interstitial gallium near the interface between amorphous HfO2 and the underlying amorphous In3GaZn2O8, 0.6 Å into the amorphous In3GaZn2O8 from interface 2, bonded to 6 O at charge +3, Fermi level at the VBM of amorphous In3GaZn2O8, against α-Ga by HISS (remark: one site in one model; includes a wider rearrangement of the stack; not converged with the cell's size; a hybrid's energy for a metal is a doubtful reference; not checked against measurements) → formation energy (charge +3) -9.79 eV
AlH(CH3) adsorbed on an aluminum-terminated Al3Ti(110) slab precovered with 15.0 fluorine atoms per nm², 1.4 nm² cell by RPBE//rev-vdW-DF2 (remark: the same calculation in rev-vdW-DF2 missed its lab check on clean surfaces; the surface itself rearranges; the layer has a lower arrangement that the search missed; may include a further rebuilding of the surface) → formation energy (against Al(s) and CH4(g)) 0.00 eV
AlH(CH3) adsorbate on the IrAl(110) slab with mixed Al–Ir termination and a pre-existing adlayer of 2.9 CH2CHCH2 units per nm², 1.02 nm² cell by r2SCAN+rVV10//rev-vdW-DF2 (remark: the same calculation in rev-vdW-DF2 missed its lab check on clean surfaces; a bond is so stretched that an adsorbate may be little more than its pieces) → formation energy (against Al(s) and CH4(g)) -1.96 eV, change in adsorption energy from the clean surface (positive if weaker) 0.15 eV
SiH3 on Co/Si-terminated CoSi(100) at an EtCp precoverage of 1.9 per nm², 1.56 nm² cell by rev-vdW-DF2 (remark: this method missed its lab check on clean surfaces) → formation energy (against SiH4(g) and H2(g)) -1.31 eV
F interstitial in 1:1:4 (In:Ga:Zn) amorphous In-Ga-Zn oxide, at a site where it rests at charge -1 as a fluoride ion, with F bonded to Zn at 2.12 Å, In at 2.20 Å, In at 2.45 Å, Fermi level at the conduction band minimum, against ½F2 by HSE06 (relaxed in HSE06) (remark: a learned potential made the glass; not checked against measurements; one site in one model) → formation energy (charge -1) -3.55 eV
Al vacancy close to the SiO2/Al0.25Ga0.75N interface for the two polar orientations of Al0.25Ga0.75N, 1.4 Å into the Al0.25Ga0.75N from interface 2, the N face, (000-1), of Al0.25Ga0.75N against SiO2, at a site bonded to 4 N, Fermi level at the VBM of Al0.25Ga0.75N, against fcc Al by HISS (remark: one site in one model; the defect moves or rebonds away from this site; includes a wider rearrangement of the stack; a hybrid's energy for a metal is a doubtful reference; not checked against measurements) → formation energy (charge +4) 4.11 eV, formation energy (charge +3) 4.14 eV, formation energy (charge +1) 7.12 eV, formation energy (charge 0) 9.25 eV
N* on Ir(111) at an acac* precoverage of 3.1 nm⁻², 1.61 nm² cell, acac: acetylacetonate by optB88-vdW//rev-vdW-DF2 (remark: the same calculation in rev-vdW-DF2 missed its lab check on clean surfaces; the layer rearranges into a lower form than its reference; the search may have missed a lower arrangement of the layer) → formation energy (against NH3(g) and H2(g)) 0.75 eV
CH3CHCH3 on Si/Ti-terminated Ti5Si3(0001) by rev-vdW-DF2 (remark: this method missed its lab check; the program warned about an electronic state) → formation energy (against CH4(g) and H2(g)) 0.42 eV
CH3CCHC(CH2)O adsorbed on the (010) surface of NiSi with mixed Ni/Si termination (lattice parameters b < a < c) by r2SCAN+rVV10//rev-vdW-DF2 (remark: the same calculation in rev-vdW-DF2 missed its lab check) → formation energy (against CH4(g), H2O(g) and H2(g)) 3.72 eV
OH adsorbed on I-precovered Mo(110) with 5.3 I atoms per nm², 1.12 nm² cell by RPBE//rev-vdW-DF2 (remark: the same calculation in rev-vdW-DF2 missed its lab check on clean surfaces; the layer rearranges into a higher form than its reference, and a lower one may exist) → formation energy (against H2O(g) and H2(g)) -0.34 eV, change in adsorption energy from the clean surface (positive if weaker) 0.54 eV
CH2CCHC on Al/Ru-terminated RuAl(110) by rev-vdW-DF2 (remark: this method missed its lab check) → formation energy (against CH4(g) and H2(g)) 4.26 eV
interstitial oxygen near the interface between amorphous HfO2 and the underlying amorphous InGaZn4O7, 2.4 Å into the amorphous HfO2 from interface 1, bonded to 3 Hf + 1 O at charge +2, bonded to 4 Hf at charge -2, Fermi level at the VBM of amorphous InGaZn4O7, against O2 molecules by r2SCAN (remark: one site in one model; the defect moves or rebonds away from this site; not checked against measurements) → formation energy (charge +2) -0.05 eV, formation energy (charge 0) 0.41 eV
SiH3SiH2SiH2 adsorbed on a silicon-terminated NbSi2(10-12) slab precovered with 16.9 niobium atoms per nm², 1.53 nm² cell by RPBE//rev-vdW-DF2 (remark: the same calculation in rev-vdW-DF2 missed its lab check on clean surfaces; the surface itself rearranges; the layer rearranges into a lower form than its reference; an adsorbed state may be short-lived; the layer is metastable) → formation energy (against SiH4(g) and H2(g)) -2.68 eV
substitutional Nb on an Hf site near the amorphous HfO2/amorphous SiO2 interface, 0.2 Å into the amorphous HfO2 from interface 2, at a site bonded to 7 O, Fermi level at the VBM of amorphous HfO2, against bcc Nb and hcp Hf by r2SCAN (remark: one site in one model; not converged with the cell's size; not checked against measurements) → formation energy (charge -1) 6.69 eV, formation energy (charge -2) 10.48 eV
C2H5 adsorbed on Ru(0001) precovered with 2.5 acac per nm², 1.59 nm² cell, acac: acetylacetonate by r2SCAN+rVV10//rev-vdW-DF2 (remark: the same calculation in rev-vdW-DF2 missed its lab check on clean surfaces) → formation energy (against CH4(g) and H2(g)) 1.32 eV
CH3NC(CH2)N adsorbed on Al/Cu-terminated η2-CuAl(001) (axes b < c < a) by rev-vdW-DF2 (remark: this method missed its lab check) → formation energy (against CH4(g), NH3(g) and H2(g)) 2.05 eV
atomic Zr adsorbed on Al-terminated D023-ZrAl3(110) by rev-vdW-DF2 (remark: this method missed its lab check) → formation energy (against Zr(s)) 0.55 eV
V_Ga close to the coherent Al0.5Ga0.5N/GaN(0001) heterointerface, Al0.5Ga0.5N strained to GaN, 1.6 Å into the GaN from interface 2, the N face, (000-1), of GaN against Al0.5Ga0.5N, at a site bonded to 4 N, Fermi level at the VBM of GaN, against α-Ga by HISS (remark: one site in one model; a hybrid's energy for a metal is a doubtful reference; not checked against measurements) → formation energy (charge 0) 8.02 eV, formation energy (charge -1) 9.75 eV, formation energy (charge -2) 11.95 eV, formation energy (charge -3) 14.65 eV
SiH3 adsorbed on the Si-terminated Mo3Si(110) surface precovered with 14.8 Si atoms/nm², 1.35 nm² cell by RPBE//rev-vdW-DF2 (remark: the same calculation in rev-vdW-DF2 missed its lab check on clean surfaces; the surface itself rearranges; the layer has a lower arrangement that the search missed) → formation energy (against SiH4(g) and H2(g)) -0.05 eV, change in adsorption energy from the clean surface (positive if weaker) 0.62 eV
an In vacancy near the interface of pseudomorphic In0.5Ga0.5As on InP(001), 6.7 Å into the InP from interface 1, at a site bonded to 4 P, Fermi level at the VBM of In0.5Ga0.5As, against tetragonal In by HISS (remark: one site in one model; the defect moves or rebonds away from this site; not converged with the cell's size; a hybrid's energy for a metal is a doubtful reference; not checked against measurements) → formation energy (charge -1) 5.60 eV
missing O atom near the interface of amorphous La2O3 with amorphous HfO2, 4.5 Å into the amorphous La2O3 from interface 2, at a site bonded to 4 La, Fermi level at the VBM of amorphous La2O3, against O2 molecules by HISS (remark: one site in one model; not converged with the cell's size; a lower structure may be missing; not checked against measurements) → formation energy (charge +2) -1.39 eV
CHF2* on Rh(100) by r2SCAN+rVV10//rev-vdW-DF2 (remark: the same calculation in rev-vdW-DF2 missed its lab check) → formation energy (against HF(g), CH4(g) and H2(g)) 1.65 eV
Al(C2H5)F adsorbed on the (100) facet of NiAl with Al as the terminating layer by RPBE//rev-vdW-DF2 (remark: the same calculation in rev-vdW-DF2 missed its lab check) → formation energy (against Al(s), CH4(g), HF(g) and H2(g)) -0.89 eV
CH2CCHNH adsorbed on Al/Cu-terminated θ-CuAl2(101) by optB88-vdW//rev-vdW-DF2 (remark: the same calculation in rev-vdW-DF2 missed its lab check) → formation energy (against CH4(g), NH3(g) and H2(g)) 2.98 eV